Calculated properties

Compound & Symmetry & System & Theory & Remark & Result \\
\hline
(11$\bar{2}$0) ordered Mg$_{0.75}$Zn$_{0.25}$O surface & R$\bar{3}$m, rhombohedral & 4.5-Å-thick slab & PBEsol & - & VBM depth below vacuum 4.3 eV \\
alpha-TiCl$_3$ & R$\bar{3}$, rhombohedral & nanosheet, 1L & rev-vdW-DF2 & - & DOS near E$_F$ (about ±0.2 eV) 0.702 states/eV per atom; spin polarization P close to the Fermi level 99.94 %; largest atomic spin magnetic moment 0.834 μB \\
(11$\bar{2}$0) ordered Ta$_{0.5}$Nb$_{0.5}$Fe$_2$Al surface & R$\bar{3}$m, rhombohedral & 10.4-Å-thick slab & PBE & doubtful & calculated electronic band gap 0.0 eV \\
Th$_8$Cd$_3$Cu & P422, tetragonal & gold atom occupying a cadmium lattice site (Au$_\text{Cd}$) (site 3 of 3), 1 in every 6 substituted & PET-OMat-S (machine-learned potential) & - & ΔE$_{sub}$ -1.2 eV \\
(001) InSe surface & Pnnm, orthorhombic & 4.1-Å-thick slab & PBEsol+D3(BJ) & doubtful: it includes the strain energy of another functional's geometry & surface energy γ 0.4 J/m² \\
ordered MgSi$_{0.5}$Ge$_{0.5}$O$_3$ & Cm, monoclinic & neutral magnesium vacancy (V$_\text{Mg}$) (6-fold site), 30-atom host supercell, chemical potentials taken from the elemental phases & MACE-MPA-0 (machine-learned potential) & - & ΔE$_f$ 7.5 eV \\
InAl2As2P & P3m1 & neutral In-on-P antisite, 54-atom cell & PBEsol & - & calculated ε(lowest unoccupied) − ε(highest occupied) 0.000 eV \\
(11$\bar{2}$0) PbCdSeTe surface & R3m, rhombohedral & 4.2-Å-thick slab & PET-MAD-S 1.6 (machine-learned potential) & - & surface energy γ 0.2 J/m² \\